Computed values

According to DD-RSH-CAM, a neutral Rb-on-Au antisite in RbMgAuTe2 in C2/m (30-atom cell) has a theoretical widest gap near the Fermi level of 2.988 eV and a theoretical gap between filled and empty levels of 2.988 eV.

At the r2SCAN+rVV10 level, iron replacing mercury (FeHg) in wurtzite-stannite Cu₂HgSiS₄ (substitution level 1/4) shows a substitution energy of -0.5 eV.

According to MACE-MPA-0 (machine-learned potential), a neutral zinc-site vacancy (VZn) (site 2 of 5) in magnesium zinc oxide (Mg₃Zn₅O₈) in R3m, no. 160 (48-site supercell, all Δμ = 0 relative to the elemental phases) has a formation energy of 4.6 eV.

According to GGA-PBEsol, molybdenum chromium nitride (Mo₇CrN₈) in P3m1, no. 156 has a density of states within about 0.4 eV of the Fermi level of 0.436 states/eV per atom.

According to GGA-PBEsol, the (001) face of NbPt₂Pd₆ intermetallic in C2/m, no. 12 (5.9 Å slab) has a surface energy of 1.8 J/m2.

At the MGGAC level, tungsten replacing titanium (WTi) (site 1 of 3) in Ti₄Ni₃ intermetallic in R3̄, no. 148 (substitution level 1/16) shows a density of states within about 0.4 eV of the Fermi level of 1.163 states/eV per atom.

At the PBEsol+SOC level, Nd2O2S in P-3m1 shows a net magnetic moment of 1.2 μB/atom.

According to HISS, a (11-20) film of TiAuAl (about 11 Å thick, with Ga for the outermost Al) has a theoretical band gap of 0.0 eV.

At the sX-LDA level, Cu₄Zn₂SiGeS₈ in C2, no. 5 shows a theoretical band gap of 2.2 eV.

According to r2SCAN+rVV10, a two-dimensional crystal of HfCrS₂Te₂ in P2/m, no. 10 (layer number N = 1) (remark: doubtful: it includes the strain energy of another functional's geometry) has a formation energy of -0.9 eV/atom.

At the HSE03 level, carbon replacing phosphorus (CP) in strontium palladium phosphide (SrPd₃P) in Pm, no. 6 (substitution level 1/6) shows a density of states within about 0.4 eV of the Fermi level of 0.319 states/eV per atom.

At the HSE level, the (100) face of La₂TaN₃O in Immm, no. 71 (5.9 Å slab) shows an ionization energy of 3.2 eV.

According to r²SCAN, a neutral oxygen-site vacancy (VO) (next to 3 Ti) in titanium niobium oxide (TiNbO₄) in Pmma, no. 51 (24-atom supercell) has a mean outward shift of the defect site's first shell of neighbours of 0.022 Å and a largest shift of a host atom of 0.139 Å.

At the r2SCAN+D3(BJ) level, bismuth replacing germanium (BiGe) in GeSe₂ in I4̄2d, no. 122 (substitution level 1/16) shows a substitution energy of 1.3 eV.

At the SevenNet-0 (machine-learned potential) level, titanium antimonide (TiSb₄) in Cmmm, no. 65 shows a formation energy of -0.2 eV/atom.

At the revM11 level, Cs₂Sb₂Al₂O₇ in P3̄m1, no. 164 shows a theoretical widest gap near the Fermi level of 9.787 eV and a theoretical gap between filled and empty levels of 9.787 eV.

According to HSE, Ge substituting for Si (next to 2 Fe and 7 Zr) in Zr3Fe2Si3 in Cmcm (1 in 18) has a density of states within about 0.4 eV of the Fermi level of 0.517 states/eV per atom.

At the GGA-PBEsol level, a neutral interstitial hydrogen atom (Hᵢ) in barium lanthanum ruthenium oxide (BaLa₂RuO₆) in R3̄, no. 148 (40-atom supercell) shows a net spin moment of the cell of 7 μB and a largest spin moment on one atom of 1.130 μB.

At the HSE level, the (100) face of V₇Sn intermetallic in I4/mmm, no. 139 (6.4 Å slab) shows a work function of 4.6 eV.

At the GGA-PBEsol level, the (110) face of ruthenium chromium phosphide (RuCrP₂) in Pmc2₁, no. 26 (8.1 Å slab) (remark: doubtful) shows a surface energy of 1.8 J/m2.

According to LDA, P substituting for N (site 4 of 5) in Al2B5N5As2 in R3m (20% P) has a density of states within about 0.4 eV of the Fermi level of 0.093 states/eV per atom.

At the PET-MAD-S 1.6 (machine-learned potential) level, scandium copper sulfide (Sc₅CuS₈) in F4̄3m, no. 216 shows a shear modulus (Hill average) of 27.25 GPa, a Young's modulus (Hill average) of 72.92 GPa, an elastic constant C11 of 100.2 GPa, an elastic constant C12 of 62.23 GPa, an elastic constant C44 of 34.73 GPa and a Poisson's ratio (Hill average) of 0.338.

At the rVV10 level, NbSeSI₂ in P1̄, no. 2 shows a formation energy of -0.8 eV/atom.

At the r²SCAN level, lead replacing scandium (PbSc) in strontium scandium oxide (SrSc₂O₄) in Cmcm, no. 63 (substitution level 1/12) shows a net spin moment of the cell of 1 μB and a largest spin moment on one atom of 0.188 μB.